DFT results

At the r2SCAN level, an In atom (bonded to 5 O; 3.17 Å from the defect) at interstitial H (charge -1; as H on metal; nearest metals Zn at 1.6 Å, Ga at 2.0 Å, Zn at 3.0 Å, Zn at 3.1 Å and In at 3.2 Å) in low-density amorphous InGaZnO$_4$ (5.53 g/cm³) (remark: not checked against measurements; a learned potential made the glass; usually not the lowest form at this charge; without the cell's charged background, about 0.2 eV higher per unit of positive charge; with the core hole its sign may differ) shows an In 1s XPS binding energy shift (initial-state approximation) referenced to the mean of all In sites in the defect-free film of -0.25 eV and an initial-state contribution to the In 1s binding energy shift, referenced to the same atom with no defect present of -0.11 eV.